Formula	System	Functional	Remark	Result
amorphous HfO2 with 6.7 OH per nm²	reaction C3H3N2* + H* → imidazole at a full inhibitor layer of imidazole (bound by imidazole + OH* → C3H3N2* + H2O; 3.3 per nm²), 1.19 nm² cell	transition-state theory on rev-vdW-DF2//r2SCAN+rVV10	r2SCAN+rVV10 missed its lab check on layers' densities and losses; one patch of a glass that a learned potential made; other bonds change too; the loss may only thin the layer	log10 of net reaction events per site per second at 150 °C, disregarding competing reactions -3.0; log10 of net reaction events per site per second at 250 °C, disregarding competing reactions 1.0; log10 of net reaction events per site per second at 350 °C, disregarding competing reactions 3.7; log10 of net reaction events per site per second at 450 °C, disregarding competing reactions 5.7
bare Cu(111)	reaction Ru(tmm)(CO)3 → Ru(tmm)(CO)2* + CO* (Ru(tmm)(CO)3 = tricarbonyl(trimethylenemethane)ruthenium) at a full inhibitor layer of thiophene (bound by thiophene → C4H3S* + ½ H2; 4.7 per nm²), less one molecule per cell,, 1.48 nm² cell, gas at 10 Pa	transition-state theory on rev-vdW-DF2//r2SCAN+rVV10	not checked against measurements; from a constrained structure, not a true saddle; the inhibitors move aside, over an unknown barrier; with estimated vibrations	log10 of net reaction events per site per second at 150 °C, disregarding competing reactions -23.0; log10 of net reaction events per site per second at 250 °C, disregarding competing reactions -18.8; log10 of net reaction events per site per second at 350 °C, disregarding competing reactions -15.9
a-SiO2 with an OH site density of 4.1 sites/nm²	reaction O-H* + RuCpEt(CO)2 → O-Ru(C5H5)(CO)2* + C2H6 (RuCpEt(CO)2 = dicarbonyl(cyclopentadienyl)(ethyl)ruthenium) at a full inhibitor layer of bis(dimethylamino)dimethylsilane (bound by SiMe2(NMe2)2 + H* → SiC4H12N* + C2H7N; 2.1 per nm²), 1.45 nm² surface unit cell, gas-phase pressure of 10 Pa	transition-state theory on optB88-vdW//r2SCAN+rVV10	not checked against measurements; a structure isn't fully relaxed; from a constrained structure, not a true saddle; one patch of a glass that a learned potential made; the final products' energy is unknown; the slab has a lower form; with estimated vibrations	log10 of net reaction events per site per second at 150 °C, disregarding competing reactions -31.4; log10 of net reaction events per site per second at 250 °C, disregarding competing reactions -25.6; log10 of net reaction events per site per second at 350 °C, disregarding competing reactions -21.7
amorphous MoO3 with 4.1 OH per nm² (a model of molybdenum's native oxide)	reaction [C6H6N]* + Ru(tmm)(CO)3 → [C6H6N]Ru(tmm)(CO)2* + CO (Ru(tmm)(CO)3 = tricarbonyl(trimethylenemethane)ruthenium) at a full inhibitor layer of aniline (bound by aniline + OH* → C6H6N* + H2O; 2.7 per nm²), less one molecule per cell,, 1.46 nm² cell, gas at 10 Pa	transition-state theory on r2SCAN+rVV10	not checked against measurements; a structure isn't fully relaxed; from a constrained structure, not a true saddle; one patch of a glass that a learned potential made; with estimated vibrations	log10 of net reaction events per site per second at 150 °C, disregarding competing reactions -14.9; log10 of net reaction events per site per second at 250 °C, disregarding competing reactions -12.2; log10 of net reaction events per site per second at 350 °C, disregarding competing reactions -10.3